At the HISS level, an O vacancy with added H near the interface of orthorhombic Hf0.5Zr0.5O2(100) on amorphous SiO2 (0.7 Å into the orthorhombic Hf0.5Zr0.5O2 from interface 1) (remark: one site in one model; the passivant doesn't stay bonded at the defect; includes a wider rearrangement of the stack; its depth differs with its charge; the same calculation in HSE06 missed its lab check) shows an ε(+3/+1) − E_VBM (orthorhombic Hf0.5Zr0.5O2) of 4.10 eV.